Computed values

1. orthorhombic B<sub>2</sub>Mn<sub>3</sub>O<sub>6</sub> [Pnnm], sulfur dopant on an oxygen site (SO) (site 1 of 2), 1 in 24: DFT (r2SCAN) (remark: not the ground state) total magnetic moment per cell 60 μB, maximum local spin moment 4.426 μB
2. KCN4HO5 [Cc], neutral N vacancy (site 3 of 4), 24-atom cell: DFT (LDA) total magnetic moment per cell 1 μB, maximum local spin moment 0.384 μB
3. triclinic LiMnO<sub>5</sub>P [P-1], nitrogen dopant on a phosphorus site (NP), 1 in 4: DFT (PBEsol) total magnetic moment per cell 0.000 μB, maximum local spin moment 2.204 μB
4. tetragonal AsClNbO<sub>5</sub>Rb [P4/nmm], molybdenum dopant on a niobium site (MoNb), 1 in 4: DFT (r2SCAN) total magnetic moment per cell 1 μB, maximum local spin moment 0.496 μB
5. hexagonal MgMoN<sub>2</sub> [P6<sub>3</sub>/mmc], lutetium dopant on a molybdenum site (LuMo), 1 in 8: DFT (PBEsol) (remark: doubtful) total magnetic moment per cell 0.440 μB, maximum local spin moment 0.067 μB
6. In3Al3N5P [Cm], neutral N vacancy (site 1 of 5), 36-atom cell: hybrid DFT (HSE06) (remark: doubtful) total magnetic moment per cell 0.250 μB, maximum local spin moment 0.024 μB
7. monoclinic Ag<sub>2</sub>O<sub>3</sub>Se [P2<sub>1</sub>/c], gallium dopant on a selenium site (GaSe), 1 in 8: DFT (LDA) total magnetic moment per cell 1 μB, maximum local spin moment 0.289 μB
8. tetragonal CdMgS<sub>2</sub> [P-4m2], neutral missing cadmium atom (VCd), 32-atom cell: MVS total magnetic moment per cell 1.979 μB, maximum local spin moment 0.239 μB
9. cubic Mg<sub>2</sub>O<sub>4</sub>Si [Fd-3m], hydrogen dopant on an oxygen site (HO), 1 in 32: DFT (PBEsol) total magnetic moment per cell 1 μB, maximum local spin moment 0.044 μB
10. monoclinic Cs<sub>6</sub>Fe<sub>2</sub>O<sub>5</sub> [Cm], barium dopant on a cesium site (BaCs) (18-fold site), 1 in 12: hybrid DFT (HSE06) (remark: doubtful) total magnetic moment per cell 0.500 μB, maximum local spin moment 3.562 μB
11. orthorhombic Ca<sub>2</sub>Ga<sub>2</sub>O<sub>5</sub> [Ima2], phosphorus dopant on an oxygen site (PO) (6-fold site), 1 in 20: DFT (r2SCAN) total magnetic moment per cell 1 μB, maximum local spin moment 0.369 μB
12. cubic BaSi<sub>2</sub>, titanium dopant on a barium site (TiBa), 1 in 8: SOGGA11 total magnetic moment per cell 2 μB, maximum local spin moment 1.210 μB
13. Cu4In3GaO8 [P2/m], N substituting for O (site 3 of 4), 1 in 16: DFT (PBEsol) total magnetic moment per cell 1 μB, maximum local spin moment 0.161 μB
14. cubic Be<sub>3</sub>Se<sub>4</sub>Zn [P-43m], silver dopant on a zinc site (AgZn), 1 in 8: HSE12 total magnetic moment per cell 1 μB, maximum local spin moment 0.141 μB
15. KCeS2 [R-3m], Ba substituting for Ce, 1 in 7: DFT (PBEsol) total magnetic moment per cell 5 μB, maximum local spin moment 0.800 μB
16. hexagonal Bi<sub>2</sub>O<sub>9</sub>Si<sub>3</sub> [P6<sub>3</sub>/m], vanadium dopant on a bismuth site, 1 in 4: DFT (r2SCAN) total magnetic moment per cell 1.999 μB, maximum local spin moment 1.877 μB